Simulation summary

crystal, space group, system, method, surface energy γ [J m⁻²]
Na2YScSe4, R-3m, (0001) surface, r2SCAN, 0.53